DFT results

r²SCAN run on La3GeTe2 [P-3m1] finished: resistivity times mean free path, ρλ (along c) = 26.32 10⁻¹⁶ Ω m²
PBEsol run on trigonal NaLi₂LaP₂ [P-3m1, no. 164] finished: volume = 18.6 Å³ per atom
HSE06 run on orthorhombic Ca₂NiPtGa [Imm2, no. 44] finished: formation energy = -0.69 eV per atom
HSE06 run on rhombohedral BiSb₇ [R3m, no. 160] finished: bulk modulus = 36 GPa